Calculated properties

formula; space group; system; observed; functional; ionization energy [eV]
LaAgOSe; P4/nmm; (100) surface, 4.1 Å film; -; vdW-DF2; 5.02
rutile hafnium oxide; No. 136; (001) surface, 8.0 Å thick film; -; r2SCAN; 5.44
RbCsBr₂F₂; No. 107; (100) surface, 8.3 Å thick film; -; HSE06; 5.49
AgCuS; Pnma; (100) surface, 7.9 Å film; -; BLYP+D3; 3.09
Al5AsSb4; Imm2; (100) surface, 8.6 Å film; -; HSE06; 5.40
BaAg2GeS4; I222; (001) surface, 15.9 Å film; -; HSE06; 5.56
cesium hexachlorocerate(IV); No. 164; (0001) surface, 12.0 Å thick film; -; N12-SX; 7.79
SnMn₂F₆; No. 162; (112̄0) surface, 11.1 Å thick film; -; LDA; 5.32
bismuth indate; No. 33; (100) surface, 11.9 Å thick film; -; r²SCAN+rVV10; 6.23
AuCaSb; No. 186; (112̄0) surface, 7.0 Å thick film; -; HSE06; 4.21
Ag2PdCoF6; P-1; (110) surface, 6.4 Å film; -; HSEsol; 7.71
LaBrI₂; No. 63; two-dimensional (2D) nanosheet, N = 2 layers; -; r²SCAN+D3(BJ); 6.54
RbLiCl2; Cmcm; (100) surface, 10.2 Å film; -; HLE16; 7.57
ZnVSrF₆; No. 149; (112̄0) surface, 10.8 Å thick film; -; r²SCAN+rVV10; 3.80
Cd5S2Se3; C2; (100) surface, 4.7 Å film; -; PBEsol; 5.94
Al₂B₃P₄As; No. 160; (112̄0) surface, 6.9 Å thick film; -; PBEsol; 5.41
LiF₂H; No. 166; (101̄0) surface, 4.3 Å thick film; -; r2SCAN; 7.57
MgSe₂; No. 12; (010) surface, 8.9 Å thick film; -; r2SCAN; 5.42
scheelite-type ScVO4; I41/a; (001) surface, 13.2 Å film; -; PBEsol+U; 7.71
ordered Sn₀.₅Ge₀.₅; No. 194; (0001) surface, 14.1 Å slab, dangling bonds saturated with H; -; LDA; 4.30
K₂RbCs₃Sb₂; No. 156; (112̄0) surface, 12.3 Å thick film; -; r2SCAN; 2.34
CuLa₃O₆; -; (110)-oriented slab, ≈10-Å-thick layer with the outermost O substituted by S, indices in the ordered crystal's lattice basis; -; HSE06; 6.34
SnPb₂SSe₂; No. 44; (100) surface, 8.4 Å thick film; -; SCAN; 4.57
ZrSnO₃; No. 148; two-dimensional (2D) nanosheet, N = 2 layers; -; r2SCAN; 5.26
SnHfS₄; No. 11; two-dimensional (2D) nanosheet, layer number N = 1; -; TASK; 7.07
HfCdF₆; No. 225; (001) surface, 8.4 Å thick film; -; r2SCAN; 10.33
mercury selenide; No. 62; two-dimensional (2D) nanosheet, N = 3 layers; HgSe (F-43m): ionisation energy 5.8 eV (photoelectric threshold); HISS; 5.81
K₃BP₂; No. 15; (110) surface, 18.5 Å thick film; -; r2SCAN; 2.95
potassium tantalate; No. 15; (110) surface, 7.8 Å thick film; -; HSE06; 6.07
InBiS₃; No. 62; (001) surface, 6.5 Å thick film; -; SG4; 5.80
InGeI₃; No. 63; (110) surface, 8.3 Å thick film; -; HSE06; 6.04
cubic BAs; F-43m; (110) surface, 11.8 Å film; -; HSE06@PBE; 5.48